{"formula": "Sn2Ge3Se6", "sg": "C2", "xc": "r2SCAN", "density of states within about 0.4 eV of the Fermi level [states/eV per atom]": 0.300}
{"formula": "TaIrRhZn", "sg": "Imm2", "xc": "r2SCAN", "density of states within about 0.4 eV of the Fermi level [states/eV per atom]": 0.284}
{"formula": "AuSn", "sg": "Fm-3m", "xc": "HISS", "remark": "doubtful", "density of states within about 0.4 eV of the Fermi level [states/eV per atom]": 0.457}
{"formula": "Ti2VZn", "sg": "Cmmm", "xc": "optB88-vdW", "density of states within about 0.4 eV of the Fermi level [states/eV per atom]": 1.405}
{"formula": "Ti3Co2Cu", "sg": "P4/mmm", "xc": "rVV10", "density of states within about 0.4 eV of the Fermi level [states/eV per atom]": 1.165, "spin polarisation near the Fermi level [%]": 14.84, "largest spin moment on one atom [μB]": 0.875}
{"formula": "Hf6Nb2WIn3", "sg": "Cmmm", "xc": "r2SCAN", "density of states within about 0.4 eV of the Fermi level [states/eV per atom]": 0.743, "shear modulus (Hill average) [GPa]": 59.42, "Young's modulus (Hill average) [GPa]": 153.6, "Poisson's ratio (Hill average)": 0.292, "longitudinal speed of sound in a polycrystal [km/s]": 4.105, "transverse speed of sound in a polycrystal [km/s]": 2.225}
{"formula": "Fe6BSiGe", "sg": "P-6", "xc": "HISS", "density of states within about 0.4 eV of the Fermi level [states/eV per atom]": 0.202, "spin polarisation near the Fermi level [%]": 6.78, "largest spin moment on one atom [μB]": 2.833, "energy of mixing from Fe6BGe2 and Fe6BSi2 in the P-62m structure [meV/atom]": 1.204}
{"formula": "Ta2MoWN4", "sg": "Amm2", "xc": "SCAN", "density of states within about 0.4 eV of the Fermi level [states/eV per atom]": 0.381}
{"formula": "ZnCd3Zr4Bi4", "sg": "I4mm", "xc": "r2SCAN", "density of states within about 0.4 eV of the Fermi level [states/eV per atom]": 0.460}
{"formula": "Cr3WSb8", "sg": "P422", "xc": "HSE06", "density of states within about 0.4 eV of the Fermi level [states/eV per atom]": 0.410, "spin polarisation near the Fermi level [%]": 19.48, "largest spin moment on one atom [μB]": 4.154, "energy of mixing from CrSb2 and WSb2 in the I4/mcm structure [meV/atom]": -40.46}
{"formula": "WNb2Al9", "sg": "Fmmm", "xc": "r2SCAN", "density of states within about 0.4 eV of the Fermi level [states/eV per atom]": 0.310}
{"formula": "ZrTi5O6", "sg": "P-62m", "xc": "r2SCAN", "density of states within about 0.4 eV of the Fermi level [states/eV per atom]": 0.197, "highest zone-centre vibration of the computed cell [cm⁻¹]": 597.5, "energy of mixing from TiO and ZrO in the P-62m structure [meV/atom]": 26.94}